ZrCuSn (0 1 0) (No. 62), film thickness 8.6 Å by PBEsol → E_vac − EF 4.25 eV
Hf₅CN₄ (1 0 0) (No. 12), film thickness 13.9 Å by r²SCAN+SOC → E_vac − EF 3.94 eV